DFT-HSE06 predicts that the (110) surface of Cu4OSe [P-43m] (9.9 Å film) has a calculated Eg (direct) of 0.710 eV.